Calculated properties

orthorhombic Cd6Te5S (I222, #23) by PBEsol → mixing energy relative to CdTe and CdS in the P3121 structure 13.64 meV/atom